a hydrogen-like model (on r²SCAN's band mass) gives a B dopant on a Si site (B_Si) in BeAl2SiP4 (space group Pc, No. 7) (remark: a hydrogen-like estimate) a B's acceptor level above the valence-band top of 0.09 eV and a defect's deepest level, from the nearer band edge of 0.09 eV.